Computed values

Compound	Space group	Case	Method	Remark	Average electron effective mass [m_e]
B2NP	I-42d	-	GLLB-SC	-	0.36
Nowotny–Juza LiMgAs	-	at 10 GPa	DFT (LDA)	-	0.30
GaBP2	P3m1	-	DFT-r2SCAN	-	0.31
AlBN2	P3m1	-1.5% [1-100] uniaxial strain	DFT-PBE	doubtful	0.51